{"compound": "Re impurity at the Σ9 (114)[1-10] symmetric tilt grain boundary in body-centered cubic Mo", "system": "A = 0.84 nm² per solute", "method": "PBEsol", "remark": "the same calculation in r2SCAN missed its lab check", "ΔE_seg for the most stable segregation site, bulk Mo substitutional reference (negative = attractive) [eV]": -0.53}